First-principles data

crystal  symmetry  case  method  result
Pt₂Si  I4/mmm  4 GPa  r2SCAN  ρλ perpendicular to the c-axis 17.32 10⁻¹⁶ Ω m²; c-axis resistivity scaling figure of merit (ρ0λ) 6.202 10⁻¹⁶ Ω m²
B2 ScRu  -  biaxially strained by -0.5% in the (001) plane  PBEsol  ρλ perpendicular to the c-axis 6.299 10⁻¹⁶ Ω m²; c-axis resistivity scaling figure of merit (ρ0λ) 6.300 10⁻¹⁶ Ω m²; E_strain 0.648 meV atom⁻¹; direction-averaged in-plane stress σip (positive for tension) -1.383 GPa